DFT results

Formula	Symmetry	Case	Theory	Remark	Result
CdHgO2	R-3m	(11-20) surface, 5.2 Å film	DFT-PBEsol	-	ionization potential (IP) 5.35 eV
Pd-In compound Pd5In	R32	substitutional Au on the Pd site (AuPd) (next to 2 In and 10 Pd), 1 out of 20	MS-B86bl	doubtful: it includes the strain energy of another functional's geometry	ΔE_sub -0.07 eV
TaMn2Ge	Fm-3m	(110) surface, 4.2 Å film	DFT-HSE06	-	net magnetic moment μ 1.42 μB per atom
CsCl-type LuCd	Pm-3m	(110)-oriented surface, 7.7 Å thick	DFT-HSE06	-	calculated band-gap energy 0.00 eV
CaGe4O9	C2	-	DFT-r2SCAN	-	volume per atom 12.2 A^3/atom
InGa2Al2Sb5 (indium gallium aluminum antimonide)	Cm	(010)-oriented surface, 4.4 Å thick	DFT-HSE06	-	ionization potential (IP) 5.33 eV
Ba-Sr-Ca compound BaSr4Ca4	I4/mmm	neutral N in an interstitial position (N_{i}), 27-atom host supercell	DFT-r2SCAN	-	largest host-atom relaxation distance 0.510 angstrom
Sc2Rh4ZnGa	P4/mmm	-	DFT-HSE06	-	density of states within about 0.4 eV of the Fermi energy 0.245 states/eV per atom
Ru2CoNiGe4 (ruthenium cobalt nickel germanide)	Cm	(010)-oriented surface, 7.5 Å thick	DFT-HSE06	-	density of states within about 0.2 eV of the Fermi energy 0.318 states/eV per atom
Mg2Cd4Se3Te3	Cm	substitutional Sb on the Mg site (SbMg) (next to 3 Se and 1 Te), 1 out of 6	mBEEF	-	cell spin magnetic moment 1 μ_B; largest local magnetic moment (spin contribution) 0.305 μ_B
Ca-Pd-Au compound Ca2PdAu	P4/mmm	substitutional Cd on the Ca site (CdCa), 1 out of 16	r²SCAN+D3(BJ)-ATM	-	density of states within about 0.4 eV of the Fermi energy 0.407 states/eV per atom
Hf2ZrSnS8 (hafnium zirconium tin sulfide)	C2/m	-	rVV10	-	volume per atom 23.2 A^3/atom
Sr2Pt4Si3 (strontium platinum silicide)	I-4m2	-	OFR2	-	density of states within about 0.2 eV of the Fermi energy 0.598 states/eV per atom
Ti-Mo-Cu compound TiMoCu	P4/nmm	substitutional Zr on the Ti site (ZrTi), 1 out of 8	DFT-HSE06	-	density of states within about 0.4 eV of the Fermi energy 0.401 states/eV per atom
Nb2VAu2	I4/mmm	(001) surface, 7.6 Å film	DFT-PBEsol	doubtful	density of states within about 0.2 eV of the Fermi energy 1.116 states/eV per atom
Ga2AlP2Sb	Imm2	-	DFT-PBEsol	-	transverse acoustic velocity vT in polycrystalline form 3.137 km/s; ΘD (elastic) 366.2 K